DFT results

1. Hf2TiC2N (P3m1, #156), Se atom occupying a C lattice site (next to 3 Hf and 3 Ti), 1 out of 8: PBEsol density of states within about 0.4 eV of the Fermi energy 0.292 states/eV per atom
2. CuMn5S8 (I-4m2): HSE06 density of states within about 0.4 eV of the Fermi energy 0.298 states/eV per atom, spin polarisation near the Fermi level 98.61 %, maximum local spin moment 3.976 μB
3. NiFe2V (P4/mmm, #123): r2SCAN+rVV10 (remark: doubtful) density of states within about 0.4 eV of the Fermi energy 0.578 states/eV per atom, spin polarisation near the Fermi level -84.32 %, maximum local spin moment 2.440 μB
4. GeSi8C (R3m, #160): r²SCAN density of states within about 0.4 eV of the Fermi energy 0.055 states/eV per atom
5. Sc4AsTe4 (C2/m, #12), neutral Sc vacancy (next to 2 As and 4 Te), 27-atom supercell: LDA density of states within about 0.4 eV of the Fermi energy 0.176 states/eV per atom
6. GaPd9Zr2 (P4/mmm, #123), Ti atom occupying a Zr lattice site, 1 out of 4: PBEsol density of states within about 0.4 eV of the Fermi energy 0.414 states/eV per atom
7. Y6SbP2S3 (C2/m, #12): PBEsol density of states within about 0.4 eV of the Fermi energy 0.304 states/eV per atom, G_Hill 55.51 GPa, Young's modulus E in the Hill approximation 137.7 GPa, Poisson's ratio (Voigt–Reuss–Hill average) 0.240
8. CsCl-type CuPd, Ta atom occupying a Pd lattice site, 1 out of 16: PBEsol (remark: doubtful: the average over energy may be far from the value at the Fermi level itself, and can even change the other way) density of states within about 0.4 eV of the Fermi energy 0.487 states/eV per atom
9. CuNb2Ti (P4mm, #99), vanadium atom occupying a Ti lattice site, 1 out of 8: PBEsol density of states within about 0.4 eV of the Fermi energy 1.000 states/eV per atom
10. ordered W0.875Mo0.125 (R-3m, #166), Ta atom occupying a Mo lattice site, 1 out of 4: optB86b-vdW density of states within about 0.4 eV of the Fermi energy 0.531 states/eV per atom
11. SnZnCa (F-43m, #216), Ga atom occupying a Sn lattice site, 1 out of 8: HSE06 density of states within about 0.4 eV of the Fermi energy 0.141 states/eV per atom
12. ordered Sn0.375Ge0.5625Si0.0625 (Cm, #8), neutral Sn self-interstitial, 32-atom supercell: PBEsol (remark: doubtful: it relaxed to a cell whose proportions differ from the given one's by over 8%) density of states within about 0.4 eV of the Fermi energy 0.177 states/eV per atom
13. AlInTiHf (I4/mmm, #139): HISS density of states within about 0.4 eV of the Fermi energy 0.413 states/eV per atom, G_Hill 78.12 GPa, Young's modulus E in the Hill approximation 190.7 GPa, highest Gamma-point phonon wavenumber of the calculated cell 334.1 cm^-1, Poisson's ratio (Voigt–Reuss–Hill average) 0.221, isotropic aggregate VP 5.173 km/s
14. Rb2NbCl4Br2 (I4/mmm): PBEsol density of states within about 0.4 eV of the Fermi energy 0.757 states/eV per atom, G_Hill 7.39 GPa, Young's modulus E in the Hill approximation 18.83 GPa, c11 25.53 GPa, c12 6.38 GPa, c13 10.17 GPa
15. Ti7HfC2N2 (Pmm2, #25), P atom occupying a C lattice site (site 2 of 2), 1 out of 8: LDA density of states within about 0.4 eV of the Fermi energy 0.601 states/eV per atom
16. Nb4W3C3N4 (P3m1), Zr substituting for W (site 3 of 3), 16.7% Zr: WC density of states within about 0.4 eV of the Fermi energy 0.263 states/eV per atom